DFT results

HSE06 (partly with r2SCAN force constants) + T-matrix and Boltzmann transport predicts that H on the C site in 4H-SiC (4H, C_k site, defect charge -1, H relaxed off-site, phonon–free-carrier scattering neglected, defect density 1e20 cm⁻³, 300 K, relaxation-time approximation) (remark: the same calculation in r2SCAN missed its lab check on dopants that give free carriers; the defect's scattering is probably a little low; from a small supercell, whose images affect the defect strongly; rough, as an atom is too loosely held to be harmonic) has a phonon frequency at 50% cumulative lattice thermal conductivity of 6.3 THz and a mean free path below which phonons carry 50% of the heat of 52 nm.

HSE06 (partly with r2SCAN force constants) + T-matrix and Boltzmann transport predicts that Ir on a lattice site in Ge (1 × 10²⁰ cm⁻³ neutral defects, each with 1 unpaired spin, at 300 K within the RTA) (remark: the same calculation in r2SCAN missed its lab check; leaves out scattering by the defect's spin or reorientation; from a small supercell, whose images affect the defect strongly) has a phonon frequency at 50% cumulative lattice thermal conductivity of 0.98 THz and a mean free path below which phonons carry 50% of the heat of 480 nm.